First-principles data

## (001) face of silicon (2×1 structure, rest of the surface covered with H), band of the Si-Cl stretch of Cl bonded to Si (mixed with the antisymmetric Si-C stretch of C bonded to four Si; 2 modes per cell) at the reacting site after the step SiH2Cl2(g) → SiH2Cl* + Cl* (at the two atoms of one dimer (bare Si and bare C)), 2.4 nm² cell
rev-vdW-DF2 results
remark: not checked against measurements; the product may have lower forms; less sure, as it couples to atoms that were held
infrared intensity I⊥ (per cell, field perpendicular to the surface plane): 20 km/mol

## Ru(0001) with no preadsorbed species, band of the umbrella of CH3 bonded to C (one mode per cell) at the reacting site before the step Et* + H* → C2H6 (earlier: C2H6 dissociates at a bond to H), 1.0 nm² cell
GGA-PBEsol results
remark: not checked against measurements
infrared intensity I⊥ (per cell, field perpendicular to the surface plane): 2.1 km/mol

## β-Si3N4(0001) with surface densities of 6.0 nm⁻² for NH2 and 6.0 nm⁻² for NH, band of the bend of NH bonded to two Si (2 modes per cell) at the reacting site before the step Ru(dmbd)(CO)3 → Ru(dmbd)(CO)2* + CO (dmbd = 2,3-dimethylbutadiene), 1.5 nm² cell
GGA-PBEsol results
remark: not checked against measurements
infrared intensity I⊥ (per cell, field perpendicular to the surface plane): 20 km/mol

## α-cristobalite SiO2(101) surface with 4.9 single silanol groups per nm², band of the Si-O stretch of OH bonded to Hf and Si (one mode per cell) at the reacting site after the step O-HfCl3* + O → O-HfOCl2* + Cl (earlier: HfCl4 binds at O-H and loses Cl as HCl), 1.6 nm² cell
rev-vdW-DF2 results
remark: not checked against measurements; the product may have lower forms
infrared intensity I⊥ (per cell, field perpendicular to the surface plane): 47 km/mol